Calculated properties

Q: What does PBEsol give for B-doped wurtzite Al0.67Sc0.33N with B on 8.33% of cation sites ((0001) film, equibiaxial strain +3%, one SQS realization (Al28Sc16B4N48), single polarization domain) (remark: not checked against measurements)?
A: The elastic constant C11 is 267 GPa, the elastic constant C12 is 133 GPa, the elastic constant C13 is 126 GPa, the elastic constant C33 is 116 GPa and the elastic constant C44 is 116 GPa.

Task: estimate the r2SCAN+rVV10 result for polar orthorhombic (Pca21) Hf0.5Zr0.5O2 with Gd on 6.25% of the cation sites and compensating vacancies on 1.56% of the O sites ((111) film at 0% biaxial strain, one quasi-random Hf15Zr15Gd2O63 cell, single domain, axis 1 the long one and 3 along the polarization as counted from fluorite) (remark: not checked against measurements).
Answer: elastic constant C11 372 GPa, elastic constant C22 381 GPa, elastic constant C33 375 GPa, elastic constant C23 125 GPa, elastic constant C13 115 GPa and elastic constant C12 148 GPa

Task: estimate the r2SCAN result for the wurtzite polymorph of GaN with As substituting for 2.08 of every 100 anions (monodomain state, Ga48N47As cell at its equilibrium lattice parameters) (remark: not checked against measurements).
Answer: elastic constant C11 352 GPa, elastic constant C12 128 GPa, elastic constant C13 92 GPa, elastic constant C33 389 GPa and elastic constant C44 95 GPa

Q: What does PBEsol give for polar Pca2₁ orthorhombic Hf0.5Zr0.5O2 (biaxially strained (+1%) (111) film, one Hf16Zr16O64 special quasi-random supercell, monodomain state, direction 1 the long axis and direction 3 the polar axis, with P measured from fluorite) (remark: not checked against measurements)?
A: The elastic constant C11 is 351 GPa, the elastic constant C22 is 380 GPa, the elastic constant C33 is 373 GPa, the elastic constant C23 is 123 GPa, the elastic constant C13 is 103 GPa and the elastic constant C12 is 133 GPa.

Task: estimate the PBEsol result for Sc-doped wurtzite GaN with Sc on 33.3% of cation sites ((0001) film, equibiaxial strain 0%, one SQS realization (Ga32Sc16N48), single polarization domain) (remark: not checked against measurements).
Answer: elastic constant C11 273 GPa, elastic constant C12 137 GPa, elastic constant C13 120 GPa, elastic constant C33 222 GPa and elastic constant C44 73 GPa

Task: estimate the r2SCAN+rVV10 result for wurtzite GaN with Mg on 16.7% of the cation sites and Nb on 8.33% of the cation sites (stress-free, one quasi-random Ga36Mg8Nb4N48 cell, single domain) (remark: not checked against measurements).
Answer: elastic constant C11 307 GPa, elastic constant C12 129 GPa, elastic constant C13 103 GPa, elastic constant C33 310 GPa and elastic constant C44 82 GPa

Q: What does LDA give for wurtzite AlN with Ge on 12.5% of the cation sites and compensating vacancies on 4.17% of the cation sites (stress-free, one quasi-random Al40Ge6N48 cell, single domain) (remark: not checked against measurements)?
A: The elastic constant C11 is 361 GPa, the elastic constant C12 is 130 GPa, the elastic constant C13 is 102 GPa, the elastic constant C33 is 341 GPa and the elastic constant C44 is 105 GPa.

Task: estimate the r2SCAN result for AlN (wurtzite), Ga content 16.7% and Gd content 16.7% of cation sites (0 GPa, Al32Ga8Gd8N48 quasirandom supercell, single configuration, one polar domain) (remark: not checked against measurements).
Answer: elastic constant C11 301 GPa, elastic constant C12 132 GPa, elastic constant C13 110 GPa, elastic constant C33 301 GPa and elastic constant C44 87 GPa

Task: estimate the PBEsol result for wurtzite AlN with La on 33.3% of the cation sites ((0001) film at 0% biaxial strain, one quasi-random Al32La16N48 cell, single domain) (remark: not checked against measurements).
Answer: elastic constant C11 188 GPa, elastic constant C12 107 GPa, elastic constant C13 100 GPa, elastic constant C33 225 GPa and elastic constant C44 40 GPa

Q: What does r2SCAN give for polar orthorhombic (Pca21) ZrO2 with Zn on 3.12% of the cation sites and W on 3.12% of the cation sites (stress-free, one quasi-random Zr30ZnWO64 cell, single domain, axis 1 the long one and 3 along the polarization as counted from fluorite) (remark: not checked against measurements)?
A: The elastic constant C11 is 302 GPa, the elastic constant C22 is 366 GPa, the elastic constant C33 is 365 GPa, the elastic constant C23 is 118 GPa, the elastic constant C13 is 84 GPa and the elastic constant C12 is 112 GPa.

Task: estimate the r2SCAN result for polar Pca2₁ orthorhombic ZrO2 ((101)-oriented film, ε = -2% (biaxial), monodomain, x1 along the long cell axis, x3 along P referenced to fluorite) (remark: not checked against measurements).
Answer: elastic constant C11 398 GPa, elastic constant C22 377 GPa, elastic constant C33 381 GPa, elastic constant C23 130 GPa, elastic constant C13 119 GPa and elastic constant C12 167 GPa

Task: estimate the PBEsol result for wurtzite Zn0.67Mg0.33O with uncompensated vacancies on 6.25% of the O sites (stress-free, one quasi-random Zn32Mg16O45 cell, single domain) (remark: not checked against measurements).
Answer: elastic constant C11 186 GPa, elastic constant C12 101 GPa, elastic constant C13 89 GPa, elastic constant C33 169 GPa and elastic constant C44 43 GPa

Task: estimate the r2SCAN result for the wurtzite polymorph of Al0.67Sc0.33N with P substituting for 2.08 of every 100 anions (0 GPa, Al32Sc16PN47 quasirandom supercell, single configuration, one polar domain) (remark: not checked against measurements).
Answer: elastic constant C11 306 GPa, elastic constant C12 147 GPa, elastic constant C13 126 GPa, elastic constant C33 216 GPa and elastic constant C44 100 GPa

Task: estimate the r2SCAN result for AlN (wurtzite), Mg content 16.7% and Hf content 16.7% of cation sites ((0001) film, equibiaxial strain 0%, one SQS realization (Al32Mg8Hf8N48), single polarization domain) (remark: not checked against measurements).
Answer: elastic constant C11 312 GPa, elastic constant C12 137 GPa, elastic constant C13 119 GPa, elastic constant C33 234 GPa and elastic constant C44 101 GPa

Task: estimate the LDA result for polar orthorhombic (Pca21) HfO2 ((101) film at +2% biaxial strain, single domain, axis 1 the long one and 3 along the polarization as counted from fluorite) (remark: not checked against measurements).
Answer: elastic constant C11 378 GPa, elastic constant C22 417 GPa, elastic constant C33 395 GPa, elastic constant C23 129 GPa, elastic constant C13 112 GPa and elastic constant C12 136 GPa

Q: What does r2SCAN give for polar orthorhombic (Pca21) HfO2 with Ce on 6.25% of the cation sites ((111) film at +1% biaxial strain, one quasi-random Hf30Ce2O64 cell, single domain, axis 1 the long one and 3 along the polarization as counted from fluorite) (remark: not checked against measurements)?
A: The elastic constant C11 is 330 GPa, the elastic constant C22 is 396 GPa, the elastic constant C33 is 390 GPa, the elastic constant C23 is 126 GPa, the elastic constant C13 is 93 GPa and the elastic constant C12 is 125 GPa.

Q: What does LDA give for ferroelectric Pca21-phase Hf0.25Zr0.75O2 with uncompensated V_O (3.12% of O sites) (stress-free, one Zr24Hf8O62 SQS, monodomain, 1 = long axis, 3 = polarization direction with fluorite as the nonpolar reference) (remark: not checked against measurements)?
A: The elastic constant C11 is 397 GPa, the elastic constant C22 is 380 GPa, the elastic constant C33 is 336 GPa, the elastic constant C23 is 125 GPa, the elastic constant C13 is 126 GPa and the elastic constant C12 is 168 GPa.

Task: estimate the PBEsol result for polar orthorhombic HfO2 (space group Pca2_1) with 6.25% of the cations replaced by Lu and 6.25% by Nb (stress-free, one Hf28Lu2Nb2O64 SQS, monodomain, 1 = long axis, 3 = polarization direction with fluorite as the nonpolar reference) (remark: not checked against measurements).
Answer: elastic constant C11 378 GPa, elastic constant C22 390 GPa, elastic constant C33 380 GPa, elastic constant C23 129 GPa, elastic constant C13 115 GPa and elastic constant C12 147 GPa

Q: What does LDA give for Dy-doped wurtzite AlN with Dy on 25% of cation sites (0 GPa, Al36Dy12N48 quasirandom supercell, single configuration, one polar domain) (remark: not checked against measurements)?
A: The elastic constant C11 is 284 GPa, the elastic constant C12 is 138 GPa, the elastic constant C13 is 124 GPa, the elastic constant C33 is 257 GPa and the elastic constant C44 is 82 GPa.

Task: estimate the PBEsol result for ferroelectric Pca21-phase Hf0.5Zr0.5O2 with uncompensated V_O (3.12% of O sites) (stress-free, one Hf16Zr16O62 SQS, monodomain, 1 = long axis, 3 = polarization direction with fluorite as the nonpolar reference) (remark: not checked against measurements).
Answer: elastic constant C11 374 GPa, elastic constant C22 370 GPa, elastic constant C33 339 GPa, elastic constant C23 121 GPa, elastic constant C13 114 GPa and elastic constant C12 152 GPa

Q: What does PBEsol give for ZnO (wurtzite), Li content 25% and Al content 25% of cation sites (0 GPa, Zn24Li12Al12O48 quasirandom supercell, single configuration, one polar domain) (remark: not checked against measurements)?
A: The elastic constant C11 is 165 GPa, the elastic constant C12 is 82 GPa, the elastic constant C13 is 75 GPa, the elastic constant C33 is 170 GPa and the elastic constant C44 is 41 GPa.

Task: estimate the r2SCAN+rVV10 result for Nd-doped wurtzite AlN with Nd on 4.17% of cation sites (0 GPa, Al46Nd2N48 quasirandom supercell, single configuration, one polar domain) (remark: not checked against measurements).
Answer: elastic constant C11 375 GPa, elastic constant C12 138 GPa, elastic constant C13 109 GPa, elastic constant C33 360 GPa and elastic constant C44 110 GPa

Q: What does r2SCAN+rVV10 give for the polar Pca2₁ phase of HfO2 with 6.25 cat.% Mg and compensating vacancies on 3.12% of O sites (biaxially strained (+2%) (001) film, one Hf30Mg2O62 special quasi-random supercell, monodomain state, direction 1 the long axis and direction 3 the polar axis, with P measured from fluorite) (remark: not checked against measurements)?
A: The elastic constant C11 is 282 GPa, the elastic constant C22 is 363 GPa, the elastic constant C33 is 370 GPa, the elastic constant C23 is 113 GPa, the elastic constant C13 is 83 GPa and the elastic constant C12 is 87 GPa.

Q: What does r2SCAN give for In-doped wurtzite AlN with In on 33.3% of cation sites ((0001) film, equibiaxial strain +3%, one SQS realization (Al32In16N48), single polarization domain) (remark: not checked against measurements)?
A: The elastic constant C11 is 283 GPa, the elastic constant C12 is 91 GPa, the elastic constant C13 is 96 GPa, the elastic constant C33 is 264 GPa and the elastic constant C44 is 96 GPa.